Computed values

Task: estimate the PET-MAD-S 1.6 (machine-learned potential) result for LuHfZr2 in Cmmm (remark: without LO-TO splitting).
Answer: highest zone-center phonon 140 cm⁻¹

Q: What does hybrid DFT (HSE06) give for Ga2AlN2As in P3m1?
A: The volume is 14 Å³ per atom.

Task: estimate the hybrid DFT (HSE06) result for Ga4AlAs3N2 in C2.
Answer: hole mass (harmonic mean over directions) 0.817 m_e

Q: What does DFT (r2SCAN) give for ZrTiW in Imma?
A: The electron-phonon coupling constant λ is 0.646 and the electrons' mean free path at 300 K is 1.827 nm.

Task: estimate the DFT (r2SCAN) result for Sn5SSe4 in C2/m (remark: without LO-TO splitting).
Answer: highest zone-center phonon 170 cm⁻¹

Task: estimate the hybrid DFT (HSE06) result for KRhTe2 in P-3m1.
Answer: volume 28 Å³ per atom

Task: estimate the hybrid DFT (HSE06) result for CuAuCdSnTe4 in I-4.
Answer: computed smallest direct gap 0.349 eV and hole mass (harmonic mean over directions) 0.094 m_e

Task: estimate the hybrid DFT (HSE06) result for ordered Cd0.2Zn0.8Se in R3m (-1.5% biaxial strain in the (0001) plane).
Answer: lowest optical phonon at the zone centre (negative if imaginary) 31.59 cm⁻¹